Simulation summary

Q: What does sX-LDA give for a (11-20) film of ZnAlPS (about 13 Å thick (on the ordered crystal's own axes), with As for the outermost P)?
A: The calculated direct gap E_g,dir is 2.365 eV.